Q: What does HSE give for a Ta_i center in ZB GaAs (charge +1, spin 1, about C3v symmetry, nucleus: As with 4 Ga at 2.45 to 2.59 Å and 1 Ta at 2.89 Å, 2.89 Å from the atom with the most spin, mean of 3 alike) (remark: the isotropic part lacks core polarization; in a test radical the isotropic part was over 25% off the all-electron value)?
A: The isotropic ⁷⁵As hyperfine coupling a is -15.5 MHz and the axial ⁷⁵As hyperfine coupling b (A∥ = a + 2b) is 7.58 MHz.

Task: estimate the HSE result for As on C's site next to Mg on C's site in C (Fd-3m) (charge 0, spin 1/2, about C3v symmetry, nucleus: As with 3 C at 1.83 to 1.84 Å and 1 Mg at 2.19 Å, part of the defect and with the most spin) (remark: the isotropic part lacks core polarization; in a test radical the isotropic part was over 25% off the all-electron value).
Answer: isotropic ⁷⁵As hyperfine coupling a 2506 MHz and axial ⁷⁵As hyperfine coupling b (A∥ = a + 2b) 107 MHz

Task: estimate the r2SCAN on HSE06 geometries result for As on Si's site next to Be on Si's site in 4H-SiC (P63mc) (4H polytype, charge 0, spin 1/2, on the hexagonal site of Si and the quasi-cubic site of Si, about C1 symmetry, nucleus: As with 4 C at 1.89 to 1.94 Å, part of the defect, 4.51 Å from the atom with the most spin) (remark: the isotropic part lacks core polarization; in a test radical the isotropic part was over 25% off the all-electron value).
Answer: isotropic ⁷⁵As hyperfine coupling a -0.06 MHz and axial ⁷⁵As hyperfine coupling b (A∥ = a + 2b) 1.29 MHz